* C24H10F24N10Co2 in P-1: HSE06 (remark: doubtful: it includes the strain energy of another functional's geometry) formation energy -0.79 eV per atom
* C7H6N2S8 in C2: HSE06+D3(BJ) (remark: doubtful: it includes the strain energy of another functional's geometry) formation energy 0.15 eV per atom
* Ti2SSe3 in Pmm2: TM (remark: doubtful: it includes the strain energy of another functional's geometry) formation energy -1.09 eV per atom
* TiSSe in I212121: optB88-vdW formation energy -1.09 eV per atom
* ScSn2TaO6 in Fm-3m: SCAN formation energy -2.43 eV per atom
* MgIn2S4 in R-3m: PET-OMat-S+D3(BJ) (machine-learned potential) formation energy -0.92 eV per atom
* Pb3SnS2Se2 in Pmm2: r²SCAN formation energy -0.60 eV per atom
* ScPtCuSn in F-43m: RPA@r2SCAN formation energy -0.74 eV per atom
* KScSSe in R3m: RPA@r2SCAN formation energy -1.97 eV per atom
* AgIn2PSe2 in I-4m2: r²SCAN formation energy -0.47 eV per atom
* MgLi5 in P-62m: MACE-MPA-0 (machine-learned potential) formation energy -0.02 eV per atom
* PtCdIn in P4/nmm: PBEsol formation energy -0.34 eV per atom
* Ti2OF5 in Imm2: r²SCAN formation energy -3.63 eV per atom
* V5Mo3 in P4/mmm: PET-OMAD-S (machine-learned potential) formation energy -0.11 eV per atom
* V4Re5 in I4/mmm: PBEsol formation energy -0.26 eV per atom
* Y3In4Al2 in C2/m: r²SCAN formation energy -0.55 eV per atom